DFT results

According to r2SCAN+rVV10+SOC, the (001) surface of VW2 (I4/mmm) (13.9 Å film) has a DOS near EF (about ±0.2 eV) of 0.879 states/eV per atom.
At the HISS level, a La2BiTe(110) slab (I41/amd) (9.2 Å film) shows a DOS near EF (about ±0.2 eV) of 0.488 states/eV per atom.